Calculated properties

Q: What does r²SCAN+rVV10 give for the reaction Cu* + Cl* + TMEDA(g) → Cu vacancy + CuCl(TMEDA)(g) (TMEDA = tetramethylethylenediamine) at a top Cu atom (originally bonded to 3 Cl) on CuCl(110) (1.60 nm² cell) (remark: not checked against measurements; the whole slab distorted, so it may not be the real surface)?
A: The overall reaction energy per atom removed is 0.65 eV.